First-principles data

## bare W(110) as against amorphous SiO₂ with 4.1 × 10¹⁴ OH/cm², initial uptake of (cyclopentadienyl)tris(dimethylamido)hafnium after the inhibitor pyrrole (100 Pa; a layer with a one-molecule gap in each cell wherever it stays), under 10 Pa of precursor
transition-state theory on r2SCAN+rVV10 (no better than guessing on published processes) results
remark: this method missed its lab check on sticking probabilities; first steps on ideal surfaces, not a film's selectivity; one patch of a glass that a learned potential made; the slab has a lower form; this approach missed its lab check on selectivity; uptake on SiO2 is rough; uptake on W(110) is rough
log10 uptake rate on W(110) minus log10 uptake rate on SiO₂ at 150 °C: -5.2
log10 uptake rate on W(110) minus log10 uptake rate on SiO₂ at 250 °C: -6.3
log10 uptake rate on W(110) minus log10 uptake rate on SiO₂ at 350 °C: -7.1